{"formula": "SrCaCu", "sg": "Cmcm", "xc": "the RPA on formation and cohesion (on r²SCAN's orbitals)", "RPA formation energy [eV per atom]": -0.06, "atomisation energy per atom within the random phase approximation (RPA) [eV per atom]": 2.17}